Task: estimate the HSE06 on r2SCAN geometries result for a Ga atom (bonded to 5 O; 3.84 Å from the defect) at an O vacancy holding one H (charge +1; as H on metal; the missing O was bonded to 1 In, 2 Ga and 1 Zn; nearest metals Ga at 1.8 Å, In at 2.3 Å, Ga at 2.8 Å, Zn at 2.9 Å and Zn at 3.2 Å) in amorphous indium gallium zinc oxide with an atomic ratio of In:Ga:Zn = 1:4:1 (remark: such values missed their lab check; a learned potential made the glass).
Answer: gallium-71 quadrupolar coupling C_Q -22.0 MHz

Q: What does HSE06 on r2SCAN geometries give for a Ga atom (bonded to 4 O; 3.30 Å from the defect) at an O vacancy holding two H (charge 0; as two H on metals; the missing O was bonded to 2 Ga and 1 Zn; nearest metals Zn at 1.7 Å, Ga at 2.3 Å, Ga at 2.3 Å, Zn at 3.4 Å and Ga at 3.4 Å) in non-crystalline Ga-Zn oxide of metal composition Ga:Zn = 1:2 (remark: such values missed their lab check; a learned potential made the glass)?
A: The gallium-71 quadrupolar coupling C_Q is 11.0 MHz.